DFT results

compound & symmetry & system & experiment & theory & result \\
\hline
cubic Mn6PtGe2O9 & Fm-3m, cubic & - & - & PBE+U & a-axis lattice constant 10.09 Å \\
orthorhombic SiGe & Imm2, orthorhombic & - & Si0.5Ge0.5 (alloy, amorphous): optical gap = 1.45 eV (film, hydrogenated a-Si,Ge:H, about 50 at.% Ge, glow discharge, Tauc plot) & PBE+SOC & calculated energy gap 0.4 eV \\
tetragonal potassium lithium zirconium nitride KLiZrN2 & P-4m2, tetragonal & - & - & PET-OMat-S (machine-learned potential) & E_f -0.9 eV atom⁻¹ \\
La2TiFeO6 & R-3 & - & - & DFT (PBEsol) & density of states N(E) averaged over approximately EF ± 0.2 eV 0.339 states/eV per atom; spin polarisation in the vicinity of the Fermi level -100 %; largest atomic spin magnetic moment 3.542 μ_B \\
rhombohedral KNbO3 & - & - & - & DFT-LDA & me* 0.53 m0 \\
tetragonal ruthenium cobalt nickel silicide RuCoNiSi6 & I4mm, tetragonal & - & - & MACE-MPA-0 (machine-learned potential) & B0 173 GPa \\
monoclinic Mn2SeTe & Cm, monoclinic & (010) plane strained biaxially by -1% & - & DFT (PBEsol) & average volume per atom 25 Å3/atom \\
ZrSSe & - & 2D form, strained +0.8% along both in-plane axes & - & DFT (PBEsol) & me* 0.42 m0 \\